1. VTaC (P2_1/m, no. 11), lattice fixed to that of TiTaC: HSE06 calculated VBM–CBM gap 0.00 eV
2. Zr4RuRh (P4/mmm): HSE06 calculated VBM–CBM gap 0.00 eV